Simulation summary

compound, symmetry, system, functional, remark, result
Y5Co2Pt, Fmmm, "neutral Pt vacancy, 32-atom cell, from the pure elements", OFR2, doubtful: it includes the strain energy of another functional's geometry, formation energy E_f 3.82 eV
tetragonal Sc₄BBi₂, I4/mmm, -, HSE06, doubtful: it includes the strain energy of another functional's geometry, formation energy per atom -0.76 eV per atom
rhombohedral Sc₃S₂(112̄0) surface, R3̄m, 5.3 Å film, r²SCAN, -, nearest-neighbor distance averaged over all atoms 2.501 Å; slab thickness d between the centres of the outermost atoms 3.884 Å; shortest interatomic distance 2.462 Å
monoclinic Li₂SnGeS₄, Cm, "Sb_Ge, 1 in 4", TASK, -, total magnetic moment per cell 1 μB; largest atomic spin magnetic moment 0.190 μB
Nb14WZn, P4/mmm, "neutral W-on-Nb antisite (site 2 of 5), 32-atom cell", HSE06, -, "near-Fermi-level density of states (DOS, window half-width ≈ 0.4 eV) 0.851 states/eV per atom"
SrSiV2O8, P-3, "(10-10) surface, 4.6 Å film", BEEF-vdW, doubtful: it includes the strain energy of another functional's geometry, surface energy per unit area 0.82 J/m2
tetragonal RuRh₆Pd, P4/mmm, "neutral Rh_Pd, 32-atom cell", HSE06, -, "near-Fermi-level density of states (DOS, window half-width ≈ 0.4 eV) 0.890 states/eV per atom"
monoclinic Ga₅Al₃P₂As₆, Pm, "neutral V_Al (site 1 of 3), 32-atom cell", PBEsol, "doubtful: the moment doesn't fit the electron count, so bands are partly filled on this k-mesh", calculated widest DOS gap near the Fermi level E_F 0.649 eV; calculated HOMO-LUMO energy gap ΔE_HL 0.000 eV
CsKSiH6, F-43m, "In substituting for Si, 1 in 8", MACE-MPA-0 (machine-learned potential), -, energy of substitution 1.86 eV
triclinic Ta₂Mo₉, P1̄, -, EAM (force field), -, lowest zone-center optical phonon frequency (negative if imaginary) 100.9 cm⁻¹
rhombohedral Na₂LaO₆I, R3̄, "F_O, 1 in 18", HSE06, -, calculated widest DOS gap near the Fermi level E_F 1.757 eV; calculated HOMO-LUMO energy gap ΔE_HL 1.757 eV; total magnetic moment per cell 1 μB; largest atomic spin magnetic moment 0.166 μB
SrPbHf2O6, Amm2, "Au substituting for Pb, 1 in 4", HLE16, -, calculated HOMO-LUMO energy gap ΔE_HL 0.679 eV
FePt12In3, P4/mmm, -, PBEsol+DMFT, -, largest screened d-shell local moment in the paramagnetic phase 2.927 μB; largest instantaneous d-shell moment m_inst 3.058 μB
hexagonal Ru₄Rh₃, P6₃/m, -, PBEsol, without LO-TO splitting, highest phonon wavenumber at q = 0 (without LO–TO splitting) 254 cm⁻¹
tetragonal Ru₂CoAl₃, P4/nmm, "neutral Al_Ru (site 2 of 2), 24-atom cell", GAM, -, "near-Fermi-level density of states (DOS, window half-width ≈ 0.4 eV) 0.436 states/eV per atom"
monoclinic Cd₃AsCl₂Br, Pm, "S_Cl (2-fold site), 1 in 8", r²SCAN, doubtful, total magnetic moment per cell 0.333 μB; largest atomic spin magnetic moment 0.052 μB
K5AuCl4, C2/m, -, HISS+SOC, -, calculated direct band gap 3.860 eV
CoPtCu, I4mm, "(100) surface, 6.7 Å film", PBEsol, -, nearest-neighbor distance averaged over all atoms 2.423 Å; slab thickness d between the centres of the outermost atoms 5.904 Å; shortest interatomic distance 2.243 Å
hexagonal ScPtZn, P6̄2m, -, PBEsol, -, "near-Fermi-level density of states (DOS, window half-width ≈ 0.4 eV) 0.676 states/eV per atom"
YHSe2, P21/m, "sheet, 1 layer", HSE06+D3, -, cleavage energy E_cl 0.19 J/m2
Pb7SSe4Te2, Fmm2, "Al substituting for Pb (site 3 of 7), 1 in 14", PBEsol, -, calculated HOMO-LUMO energy gap ΔE_HL 0.000 eV
trigonal Ca₂Au₂AsSb(112̄0) surface, P3m1, 6.8 Å film, PBEsol, -, nearest-neighbor distance averaged over all atoms 2.712 Å; slab thickness d between the centres of the outermost atoms 5.655 Å; shortest interatomic distance 2.463 Å
Ni4AuGa3, P4/mmm, "neutral Au-on-Ga antisite (site 1 of 3), 32-atom cell", HSE06, -, "near-Fermi-level density of states (DOS, window half-width ≈ 0.4 eV) 0.341 states/eV per atom"
BaNiO3, P63mc, "Cu substituting for Ni, 1 in 6", PBEsol, -, unit-cell parameter a 5.591 Å; length of lattice vector c 4.806 Å; average of the 6 shortest interatomic distances from the doping site 1.928 Å; ΔV/V (per-atom volumes) 0.433 %
In3Ga4P4As3, R3m, "neutral P vacancy (next to 3 Ga and 1 In), 42-atom cell, from the pure elements", PBEsol, doubtful, formation energy E_f 2.75 eV
hexagonal La₃IrPd₂Sn₃, P6̄2m, "neutral Snᵢ, 27-atom cell", AM05, -, "near-Fermi-level density of states (DOS, window half-width ≈ 0.4 eV) 0.398 states/eV per atom"
orthorhombic Ga₈P₃As₃Sb₂, Amm2, "neutral V_Ga (next to 4 P), 32-atom cell", HSE06, -, calculated widest DOS gap near the Fermi level E_F 0.906 eV; calculated HOMO-LUMO energy gap ΔE_HL 0.000 eV
monoclinic molybdenum diarsenide(110) surface, C2/m, 9.1 Å film, r²SCAN, -, work function Φ 4.77 eV
monoclinic Ag₂CuIn₄(001) surface, C2/m, 16.2 Å film, LDA, -, "near-Fermi-level density of states (DOS, window half-width ≈ 0.2 eV) 0.447 states/eV per atom"
monoclinic K₂SrThSe₄, P2/m, "La_Th, 1 in 4", SevenNet-0 (machine-learned potential), -, energy of substitution 0.25 eV
monoclinic ScWN₃(010) surface, P2₁/m, 3.5 Å film, PBEsol, -, surface energy per unit area 1.26 J/m2
Mg14GaSn, P-6m2, "neutral N interstitial, 32-atom cell, from the pure elements", vdW-DF3-opt2, doubtful: it includes the strain energy of another functional's geometry, formation energy E_f -1.73 eV